According to RPBE ΔSCF on r²SCAN+rVV10 geometries, a surface Rh atom (bonded to 9 Rh, and to W of the adsorbate; 0.1 Å below the adsorbate-free surface's top heavy atom) beside intact adsorbed WCl5 on clean (111) surface of rhodium (θ = 1.01 nm⁻²) (remark: its lab check passed, but had no case like this; includes a rearrangement of the slab; may be in another magnetic state; at best metastable, as a reacted form is lower) has a core-level Rh 3d5/2 binding energy (from the Fermi level, calibrated to one measured line) of 307.04 eV and a core-level Rh 3d5/2 binding-energy shift (relative to the substrate's own line) of -0.18 eV.